{"compound": "BiGaCl6", "space_group": "P1", "method": "r2SCAN+rVV10", "energy of formation [eV per atom]": -1.28}